[HSE06] AgAuI2Cl2 (C2/c): computed smallest direct band-gap energy Eg,dir = 1.73 eV
[r2SCAN] 3R-CuInO2, temperature: 300: four-phonon scattering rate of heat-carrying phonons normalized to their total rate at 300 K (Boltzmann equation, r2SCAN functional) = 10 %, phonon mean free path at which the normalized cumulative κL reaches 0.5 (BTE with r2SCAN, T = 300 K) = 149.3 nm